Simulation summary

[PBEsol ΔSCF on HSE06 geometries] Al2O3 on In0.5Ga0.5As(110), As atom (bonded to 2 Ga at 2.42 to 2.54 Å, 1 Al at 2.51 Å and 1 In at 2.62 Å; 1.5 Å from the defect's centre; 0.7 Å into the In0.5Ga0.5As from the interface) at an As dangling bond (backed by two Ga and one In) with added F (charge -2; 0.7 Å into the amorphous Al2O3 from the interface) in a stack (remark: atoms' shifts narrowly missed their lab check; one small model of the interface; the alloy is an ordered stand-in; the passivant doesn't stay bonded at the defect; the defect has rebonded away from its first site): shift in the arsenic 3d core-electron binding energy from its mean inside the pristine In0.5Ga0.5As = -0.52 eV, initial-state As 3d CLS vs. the mean line of the defect-free In0.5Ga0.5As interior = -0.70 eV, final-state contribution to the As 3d binding-energy shift relative to the mean line inside defect-free In0.5Ga0.5As = 0.18 eV
[r2SCAN ΔSCF] cubic BAs, As–As defect pair (As_B–As_B), charge 0, atom: As with 2 B at 1.97 Å and 4 As at 2.39 to 2.79 Å, bonded to the defect's own As (remark: such values missed their lab check; one k-point can split like atoms by about 0.3 eV; less sure, as charge may have moved towards the hole): change in arsenic 3d binding energy from its perfect-crystal value = -1.49 eV, ΔEB(As 3d) due to final-state effects (vs. the pristine host) = -0.65 eV
[HSE06 ΔSCF on r2SCAN geometries] CuAu-type InGaAs2, Zn–Sn defect pair (Zn_Ga–Sn_In), In and Ga in alternate (001) planes (the real alloy is mostly random), charge 0, atom: As with 1 Ga at 2.48 Å, 1 Zn at 2.51 Å, 1 Sn at 2.60 Å and 1 In at 2.63 Å, 2.5 Å from the defect (remark: such values missed their lab check; one k-point can split like atoms by about 0.3 eV): change in arsenic 3d binding energy from its perfect-crystal value = 0.08 eV
[PBEsol ΔSCF on r2SCAN geometries] zinc-blende AlAs, H–C defect pair (H_i–C_As), charge 0, atom: As with 4 Al at 2.40 to 2.48 Å, 3.5 Å from the defect (remark: such values missed their lab check; one k-point can split like atoms by about 0.3 eV): change in arsenic 3d binding energy from its perfect-crystal value = 0.22 eV